{"formula": "PbB₂SnO₆", "sg": "R3̄", "xc": "r²SCAN", "ρ [g/cm³]": 6.065, "mean nearest-neighbour distance [angstrom]": 1.566, "a [angstrom]": 4.988, "length of lattice vector c [angstrom]": 16.90, "mean distance between the lead site and the 6 closest atoms [angstrom]": 2.576}
{"formula": "KScHf2O6", "sg": "Amm2", "xc": "HSE", "calculated minimum vertical band gap [eV]": 5.638}